Simulation summary

The (0001) facet of Fe2 Ni9 Pt1 in P-3m1 (thickness t = 18.6 Å) was studied in PW91, where its electronic DOS in a window of about ±0.2 eV centered on the Fermi energy equals 1.115 states/eV per atom, its spin polarization ratio near the Fermi energy equals -65.86 % and its largest atomic spin magnetic moment equals 3.091 μB.
Within DFT (PBEsol), the (001) facet of ferruccite (sodium tetrafluoroborate) in Cmcm (thickness t = 3.4 Å) is found to have a VBM depth below vacuum of 9.04 eV.
The (110) surface of CsCl-type SiCo in Pm-3m (5.9 Å film) was studied in DFT (PBE), where its surface formation energy equals 0.93 J/m2.
Within DFT (PBE), antimony on the germanium site in Ge1 O6 Si2 in C2 (sublattice concentration 1/4) is found to have a lattice constant a of 8.888 Å, a b-axis lattice constant of 4.997 Å, a c of 5.710 Å, an average distance from the dopant site to its 4 nearest neighbors of 1.985 Å and a volumetric strain based on volume per atom of 3.120 %.
Within DFT (PBEsol), the (101) facet of dizirconium silicide (Zr2Si) in I4/mcm (thickness t = 4.1 Å) is found to have a work function Φ of 3.52 eV.
The neutral oxygen interstitial in α-titanium (36-atom cell, μi = μi(pure element)) was studied in DFT (r2SCAN), where its defect formation enthalpy ΔHf equals -6.11 eV.
Zr2Fe in I4/mcm was studied in DFT (PBEsol), where its electronic DOS in a window of about ±0.4 eV centered on the Fermi energy equals 1.085 states/eV per atom.
Within rigid-ion Morse (force field), Ge1 O4 Sn1 in P21/c is found to have an atomic volume of 10.0 Å^3/atom.
Within DFT (LDA), neutral sulfur on the tin site (next to 5 S and 1 Te) in S7 Sn4 Te1 in R3m (periodic cell with 24 atoms) is found to have a computed widest band gap in the vicinity of the Fermi level of 0.217 eV and a computed HOMO-LUMO energy gap ΔEHL of 0.217 eV.
In2AlPAs2 in Imm2 was studied in DFT (r2SCAN), where its lattice constant a equals 4.150 Å, its b-axis lattice constant equals 12.52 Å, its c equals 5.888 Å, its calculated density equals 4.751 g/cm^3, its mean distance to the closest neighbouring atom equals 2.480 Å and its minimum atomic pair distance r_min equals 2.424 Å.
Within DFT (PBE), the (11-20) surface of HgGeSb2 in R3m (9.0 Å film) (remark: doubtful) is found to have an electronic DOS in a window of about ±0.2 eV centered on the Fermi energy of 0.224 states/eV per atom.
Within DFT (PBE), a neutral carbon-site vacancy in beta-silicon carbide (periodic cell with 54 atoms) (remark: doubtful: the moment doesn't fit the electron count, so bands are partly filled on this k-mesh) is found to have a M_tot per cell of 0.628 μB and a largest atomic spin magnetic moment of 0.037 μB.